First-principles data

[r2SCAN meta-GGA] diamond cubic Si (Fd-3m), Pt on Si's site next to Se on Si's site, in its lowest form at each charge: lowest principal value of the elastic dipole (positive if it expands the crystal) (charge +1, Fermi level at the valence band top) = -6.4 eV, middle principal value of the elastic dipole (positive if it expands the crystal) (charge +1, Fermi level at the valence band top) = 1.3 eV, highest principal value of the elastic dipole (positive if it expands the crystal) (charge +1, Fermi level at the valence band top) = 10.3 eV
[DD-PBE0 on HSE06 geometries] beta-Ga2O3 (C2/m), Ca on Ga's site next to Zr on Ga's site, charge +1, spin 1/2, on the Ga site with 6 O at a mean 2.00 Å and the Ga site with 6 O at a mean 2.00 Å, about C1 symmetry, nucleus: Ga with 6 O at 1.94 to 2.08 Å, 4.35 Å from the atom with the most spin (remark: the isotropic part lacks core polarization): isotropic ⁶⁹Ga hyperfine coupling a = -8.52 MHz, axial ⁶⁹Ga hyperfine coupling b (A∥ = a + 2b) = 0.75 MHz
[PBEsol ΔSCF on r2SCAN+rVV10 geometries] hydroxylated (-111) surface of monoclinic HfO2 with 2.3 terminal and 2.3 bridging OH groups per nm², C atom (in C6H14O2Ti; bonded to H, O and 2 C; C-O 1.45 Å, C-C 1.52 Å) of the adsorbed product of the step O-H* + O-Ti(OiPr)3* → (O)2Ti(OiPr)2* + iPrOH (earlier: Ti(OiPr)4 binds at O-H and loses OiPr as iPrOH), 0.76 nm⁻² coverage (remark: its lab check passed, but had no case like this; the product may have lower forms): core-level C 1s binding energy (from the vacuum level of the adsorbate-free surface, calibrated to one measured line) = 290.85 eV
[binary-encounter-Bethe (BEB) theory on G0W0 levels//ωB97X-D3(BJ)] gaseous Ni(CO)(N2), name: carbonyl(dinitrogen)nickel (remark: not checked against measurements): peak total electron-impact ionization cross section = 11.2 Å², electron energy at the peak of the ionization cross section = 103 eV
[PBEsol (partly with r2SCAN force constants) + T-matrix] w-aluminum nitride, strontium-on-aluminum substitution, q = -1 (remark: not checked against measurements; the defect's scattering is probably a little low; a charged defect's resonance can depend on the cell's size): lowest resonant phonon-scattering frequency (sharp or broad, from the scattering phase shifts) = 3.1 THz
[HSE06 hybrid DFT] zircon-type ZrSiO4, yttrium–yttrium complex (Y_Zr–Y_Zr), charge -1, spin 1/2, about Cs symmetry, nucleus: O with 1 Si at 1.61 Å, 1 Y at 2.23 Å and 1 Zr at 2.23 Å, 2.97 Å from the atom with the most spin, mean of 2 alike: isotropic ¹⁷O hyperfine coupling a = -3.61 MHz, axial ¹⁷O hyperfine coupling b (A∥ = a + 2b) = -4.15 MHz, net spin on the atom (in its Voronoi cell) = 0.022 electrons, net s spin on the atom (in its PAW sphere) = 0.001 electrons, net p spin on the atom (in its PAW sphere) = 0.020 electrons
[ωB97X-D3(BJ)] SnH3Cl + AlH3 → SnH4 + AlH2Cl ligand-exchange transition state in the gas phase, singlet PES: Al-Cl distance (forming bond) = 2.28 Å, Al-Cl Mayer bond order (forming bond) = 0.65
[RPBE//rev-vdW-DF2] Al(CH3)2Cl* → Al(CH3)2* + Cl* on Al/Co-terminated CoAl(110) with 6.6 preadsorbed CH3 per nm², supercell area of 0.91 nm² (remark: this method puts whole depositions too far uphill; the layer rearranges into a higher form than its reference, and a lower one may exist; an adsorbed state may be short-lived): reaction energy (each species adsorbed separately) = 0.08 eV
[transition-state theory on r2SCAN+rVV10] La2Si2O7 glass, one Kr atom, bottleneck geometry for a single cell: centre to nearest atom of the empty glass 1.75 Å, shortest guest–glass separation Kr···O 2.71 Å (remark: not checked against measurements; a learned potential made the glass; bonds of the glass change; what the saddle joins is unconfirmed; one of the path's saddles is unconfirmed, so the barrier may be too low; a lower path may be missing; uncertain by an order of magnitude or more; a real film may be far more permeable): log10 of the permeability in mol/(m s Pa) (that cell's, dilute gas, 25 °C) = -71.2, log10 of the permeability in mol/(m s Pa) (that cell's, dilute gas, 200 °C) = -50.2, log10 of the permeability in mol/(m s Pa) (that cell's, dilute gas, 400 °C) = -39.6, log10 of the permeability in mol/(m s Pa) (that cell's, dilute gas, 900 °C) = -28.9
[r2SCAN+rVV10//rev-vdW-DF2] reaction Ru(acac)2(CO)2* → Ru(acac)2(CO)* + CO* on Ru(0001) precovered with 5.7 CO per nm², 1.59 nm² cell, acac: acetylacetonate (remark: the same calculation in rev-vdW-DF2 missed its lab check on clean surfaces' barriers; any barrier to entering the layer is left out): energy of the transition state relative to the gas-phase reactant = -3.29 eV
[harmonic transition-state theory on optB88-vdW//rev-vdW-DF2] reaction Mo(PhMe)2* + O* → Mo(PhMe)* + cyclo[C(CH3)(O)CHCHCHCHCH]* on Mo(110) precovered with 9.1 O per nm², supercell area of 1.75 nm² (remark: the same calculation in rev-vdW-DF2 missed its lab check on clean surfaces' barriers; includes a transfer of charge that depends on the cell, and is probably overstated; the path may rise further; only an estimate, as no saddle converged; may be too fast, as any rise to the separated fragments isn't counted): log10 of the forward rate constant in s⁻¹ (200 °C, per site at unit coverages) = -12.8, log10 of the forward rate constant in s⁻¹ (300 °C, per site at unit coverages) = -8.5, log10 of the forward rate constant in s⁻¹ (400 °C, per site at unit coverages) = -5.4
[DD-PBE0 on HSE06 geometries] monoclinic zirconium dioxide, titanium–fluorine complex (Ti_Zr–F_i), charge -2, spin 1/2, about C1 symmetry, nucleus: Zr with 7 O at 2.03 to 2.33 Å, 3.74 Å from the atom with the most spin (remark: hardly checked against measurements for such a metal; the isotropic part lacks core polarization): axial ⁹¹Zr hyperfine coupling b (A∥ = a + 2b) = -0.66 MHz
[DD-r2SCAN] hafnon (hafnium orthosilicate), boron-on-silicon substitution, μ_tot(q = +1) = 2 μB, μ_tot(q = 0) = 1 μB (remark: the same atoms are lower as another defect): transition level above valence band (+1/0) = 1.45 eV, transition level below conduction band (+1/0) = 7.14 eV
[r2SCAN meta-GGA] diffusion of the pair of substitutional F and a vacancy on N sites along the Σ5 (310)[001] symmetric tilt grain boundary in rock-salt TiN (remark: not checked against measurements): segregation energy from the same defect in bulk TiN (negative if bound) = -1.89 eV
[r2SCAN+rVV10] fluorinated wurtzite ZnO(10-10), with 11.9 F per nm², ligand transfer F* + SiF2Cl2 → Cl* + SiF3Cl, which hands Cl to a top Zn atom (originally bonded to 4 F and 1 O), 1.34 nm² cell (remark: the surface is metastable, as it has a lower form): zero-point correction to the activation barrier (from the adsorbed state) = 0.00 eV, zero-point correction to the transition-state energy (relative to the separated reactants) = 0.02 eV, zero-point correction to the adsorption energy before reaction = 0.02 eV, zero-point correction to the reaction energy (from the separated reactants to the separated products) = 0.01 eV
[HSE06 on r2SCAN geometries] amorphous In-Ga-Zn-O (In:Ga:Zn = 2:3:1), O atom (bonded to 3 In and 1 Zn; 2.81 Å from the defect) at an O vacancy (charge +2; the missing O was bonded to 2 In, 1 Ga and 1 Zn; nearest metals In at 2.1 Å, Ga at 2.2 Å, In at 2.3 Å, Zn at 2.6 Å and In at 3.2 Å) (remark: such values missed their lab check; a learned potential made the glass): quadrupole coupling C_Q of ¹⁷O = 3.96 MHz
[HSE06 hybrid DFT] dangling bond on a germanium atom with two Ge and one O nearest neighbors, in the vicinity of the GeO2/Ge(001) interface, 0.9 Å into the Ge from interface 1, total charge 0, reaction: Ge-H + NH3 → Ge-NH2 + H2 (remark: one path at one site in one model; the bonds that change differ from those named; an end point may not be fully relaxed; may include a change elsewhere in the stack; the path dips below its start; not checked against measurements): reaction energy (final less initial state) = -0.44 eV
[HSE06 + one-dimensional multiphonon theory] cubic gallium(III) arsenide, arsenic–vacancy complex (As_Ga–V_Ga), μ_tot(q = -1) = 0 μB, μ_tot(q = -2) = 1 μB (remark: such values missed their lab check badly, and real capture can be far faster): direct multiphonon capture cross-section at 300 K (electron capture at charge -1) = 3.5e-15 cm², direct multiphonon capture cross-section at 150 K (electron capture at charge -1) = 3.4e-15 cm², direct multiphonon capture cross-section at 450 K (electron capture at charge -1) = 3.2e-15 cm², direct multiphonon capture coefficient at 300 K (electron capture at charge -1) = 1.7e-07 cm³/s, activation energy of the capture cross-section near 300 K (electron capture at charge -1) = 0.00 eV
[G0W0@ωB97X-D3(BJ)//ωB97X-D3(BJ)] gaseous POBr3, name: tribromooxophosphorus (remark: not checked against measurements): binding energy of occupied level 8 (counted from the highest, with levels of like energy grouped) = 25.3 eV, binding energy of occupied level 9 (counted from the highest, with levels of like energy grouped) = 26.5 eV, binding energy of occupied level 10 (counted from the highest, with levels of like energy grouped) = 31.3 eV
[r2SCAN meta-GGA] tantalum diboride (TaB2) (P6/mmm, hexagonal), vacancy-assisted iron migration, on the Ta sublattice, in a pair with one Ta vacancy (remark: not checked against measurements; the ideal crystal is unstable in this method): solute-vacancy binding energy (positive if they attract) = -0.02 eV
[optB88-vdW//rev-vdW-DF2] *CHOH → *COH + *H on the Al/Ru-terminated RuAl(110) facet (remark: the same calculation in rev-vdW-DF2 missed its lab check; the saddle is mainly another motion than the bond's breaking): activation barrier from the adsorbed reactant = 0.37 eV
[PBE0-D3(BJ)/SMD//B3LYP-D4] the aqueous cleavage of the Ga-O bond of Ga(OH)2(H2O)-OGa(OH)2(H2O) (a cluster model of Ga2O3) by acid hydrolysis with H3O⁺, 3 further explicit waters, etchant at 1 mol/L, hydrolysis (remark: this method missed its lab check; the metal has fewer neighbors than in many solids, so may react far more easily than its film; the metal may hold too few waters; ωB97M-V's barriers on metals are below measured ones; forms with a further bridge, which can be much lower, were left out): Gibbs energy barrier at 25 °C (largest rise from the reactants or any minimum reached first) = 32.5 kJ/mol, log10 of the Eyring rate per bond in s⁻¹ (25 °C, 1 mol/L of etchant) = 7.1
[rev-vdW-DF2] Ta(CH3)3Cl2* → Ta(CH2)(CH3)2Cl2* + H* on Cl-precovered, Si-terminated TaSi2(10-12) (7.9 Cl/nm²), supercell area of 1.53 nm² (remark: the surface itself rearranges; counts from the reactant's rearranged layer; the top may be too high, as its layer is in a higher form than the reactant's; may include a further rebuilding of the surface): C-H distance in the transition state (breaking bond) = 1.57 Å, magnitude of the transition state's imaginary frequency (rigid slab) = 1363 cm-1, net Bader charge on the adsorbate in the transition state = -0.56 e, zero-point correction to the forward barrier = -0.17 eV
[r2SCAN+rVV10] Hf(NEtMe)4 adsorbed on bare GaN(10-10), undissociated, 0.55 molecules/nm² (remark: partly dissociated, with a bond stretched by over 18%): net Bader charge on the adsorbate = 0.14 e, vacuum level shift on adsorption = -1.00 eV
[r2SCAN meta-GGA] amorphous In-Ga-Zn-O (In:Ga:Zn = 10:1:1), 10 non-hydroxyl O atoms (those within 4 Å of the defect) at interstitial H (charge -1; as a hydroxyl; nearest metals In at 2.6 Å, In at 2.6 Å, In at 2.8 Å, In at 2.9 Å and Zn at 2.9 Å) (remark: not checked against measurements; a learned potential made the glass; metals trap two of the electrons, and in HSE06 such forms are almost never as stable as charge +1; includes a lasting rearrangement of the glass; without the cell's charged background, about 0.2 eV higher per unit of positive charge): mean initial-state O 1s binding-energy shift (relative to the same atoms without the defect) = -0.08 eV
[LDA on r2SCAN+rVV10 geometries] Pd(001)/BaTiO3(001)/SrRuO3(001) capacitor, listed top to bottom, with SrO-ended SrRuO3 and tetragonal P4mm BaTiO3, in short circuit, 17 cation planes with TiO2 terminal layers, cubic perovskite SrRuO3 plus fcc Pd taking the film's in-plane lattice constant, abrupt single-domain, negative polarization bound charge at the top interface (remark: the same calculation in HSE06 missed its lab check; sensitive to spin; a band edge is near the Fermi level in r2SCAN+rVV10, so carriers may spill into the film): electron barrier (interface that the polarization points away from) = 0.34 eV, electron barrier (interface that the polarization points toward) = -0.04 eV, hole barrier (interface that the polarization points away from) = 1.42 eV, hole barrier (interface that the polarization points toward) = 1.81 eV
[optB88-vdW//rev-vdW-DF2] reaction TiCpCl3* → TiCpCl2* + Cl* on Al-terminated γ-TiAl(110) precovered with 5.8 C2H5 per nm², supercell area of 1.37 nm² (remark: the same calculation in rev-vdW-DF2 missed its lab check on clean surfaces' barriers; the surface itself rearranges; the layer rearranges into a higher form than its reference, and a lower one may exist; may include a further rebuilding of the surface; a lower path, on which other bonds change too, may exist): activation barrier from the adsorbed reactant = 1.73 eV, energy of the transition state relative to the gas-phase reactant = 0.95 eV
[r2SCAN meta-GGA] aluminum antimonide (AlSb) (F-43m, cubic), (111) face, Al-terminated side, top Sb atom, relaxed 21.4 Å slab with a 1×1 surface cell cut through a 2.67 Å interlayer spacing, opposite termination Sb (remark: the clean faces are a reconstruction, which may need heat to form; may depend on the slab's thickness): outward displacement from the bulk site = 0.11 Å, lateral displacement from the bulk site = 0.01 Å, Bader charge = -1.59 e, shortest Sb-Al distance = 2.719 Å, atomic magnetic moment = 0.03 μB
[harmonic transition-state theory on rev-vdW-DF2] reaction SiH2I2* → SiH2I* + I* on Si-terminated IrSi(011) (axes b < a < c) precovered with 4.4 PF3 per nm², supercell area of 1.57 nm² (remark: this method missed its lab check on clean surfaces' barriers): log10 of the forward rate constant in s⁻¹ (200 °C) = -1.5, log10 of the forward rate constant in s⁻¹ (300 °C) = 0.7, log10 of the forward rate constant in s⁻¹ (400 °C) = 2.3, log10 of the reaction probability per collision from the gas (300 °C, if the layer doesn't block it) = -13.4
[r2SCAN meta-GGA] ScAl (Pm-3m), free-standing 3.02 nm thick (111) film, 31 atomic layers, both faces Al-terminated, 300 K, current along [10-1] (remark: not checked against measurements): ballistic conductance per width (Fermi level shifted by -0.2 eV) = 10.2 G₀/nm, ballistic conductance per width (Fermi level shifted by -0.1 eV) = 9.66 G₀/nm, ballistic conductance per width (Fermi level shifted by +0.1 eV) = 10.4 G₀/nm, ballistic conductance per width (Fermi level shifted by +0.2 eV) = 11.3 G₀/nm
[r2SCAN+rVV10] InGaZnO4 glass, reaction In-O + H2S → In-SH + H-O of one molecule with one In-O bond, at one 2.23 Å bond picked for a low transition state, with the attacked In bonded to 6 O, and the leaving O to 1 Ga, 2 Zn and 1 In at angles of 95°, 123° and 126° to the bond (remark: this method missed its lab check on reaction energies; a learned potential made the glass; other bonds change too; the search is unsure in glasses with a metal; the molecule falls apart with no barrier): reaction energy (from the free gas and the empty glass, negative if favourable) = -0.18 eV
[HSE06 hybrid DFT] α-aluminum oxide (R-3c, rhombohedral), carbon–hafnium complex (C_Al–Hf_Al), charge +1, spin 1/2, about C3 symmetry, nucleus: O with 1 C at 1.39 Å and 3 Al at 1.96 to 2.21 Å, 1.39 Å from the atom with the most spin, mean of 3 alike (remark: this charge is never the stable one): isotropic ¹⁷O hyperfine coupling a = -36.0 MHz, axial ¹⁷O hyperfine coupling b (A∥ = a + 2b) = -12.7 MHz, quadrupole coupling eQVzz/h of ¹⁷O = -9.25 MHz, field-gradient asymmetry η = 0.23, net spin on the atom (in its Voronoi cell) = 0.065 electrons, net s spin on the atom (in its PAW sphere) = 0.004 electrons